Calculated properties

## monoclinic HfO₂ of space group P21/c doped with La at a 3.12% cation-site fraction and H at a 1.56% anion-site fraction, stress-free, one quasi-random Hf31LaO63H cell
r2SCAN+rVV10 results
monoclinic angle β: 99.0 °
volume per cation: 34.54 Å3

## monoclinic (P21/c) HfO2 with Sc on 12.5% of the cation sites and compensating vacancies on 3.12% of the O sites, clamped to the polar phase's (001) plane at 0% biaxial strain, in its own lowest orientation, one quasi-random Hf28Sc4O62 cell
r2SCAN+rVV10 results
monoclinic angle β: 98.8 °
volume per cation: 34.03 Å3
mean of the two in-plane normal stresses (positive in tension): -1.2 GPa

## sulfur-substituted monoclinic Hf₀.₅Zr₀.₅O₂, space group P21/c, with S on 1.56% of anion sites, stress-free, one quasi-random Hf16Zr16O63S cell
r2SCAN+rVV10 results
monoclinic angle β: 98.9 °
volume per cation: 34.71 Å3

## Y-V co-doped m-HfO₂ (P21/c), 6.25 cat% Y and 6.25 cat% V, stress-free, one quasi-random Hf28Y2V2O64 cell
r2SCAN+rVV10 results
monoclinic angle β: 98.7 °
volume per cation: 34.46 Å3